Calculated properties

GGA-PBE gives N7Nb2Ti5 in C2/m (C2/m ordered phase, 38% dissimilar pairs) a density of states N(E) averaged over approximately E_F ± 0.4 eV of 0.439 states/eV per atom and a relative energy vs. the C2/m ordering with 48% heteroatomic pairs of 0.257 meV/atom.